Calculated properties

Q: What does r2SCAN give for CuNi$_2$CoN (space group P4/mmm) (remark: metallic, and in good metals electrons carry most of the heat)?
A: The Pugh ratio (K/G) is 2.69, the longitudinal sound velocity v$_L$ is 6.24 km/s, the transverse speed of sound is 3.11 km/s, the v$_m$ is 3.49 km/s, the Debye temperature T$_D$ is 479 K and the minimum lattice thermal conductivity κ$_{min}$ is 1.5 W/(m K).

Q: What does r2SCAN give for ZrFe4B2 (space group P42/mnm)?
A: The enthalpy of formation is -0.30 eV/atom.

Q: What does r2SCAN give for Zn$_2$PdBa$_8$ (space group C2/m)?
A: The enthalpy of formation is -0.14 eV/atom.

Task: estimate the r2SCAN result for Pd3InO6 (space group Cmmm).
Answer: partial DOS of Pd 4d states at E$_F$ per eV and Pd atom 0.31, partial DOS of In 5s states at E$_F$ per eV and In atom 0.002, partial DOS of In 5p states at E$_F$ per eV and In atom 0.050 and partial DOS of O 2p states at E$_F$ per eV and O atom 0.11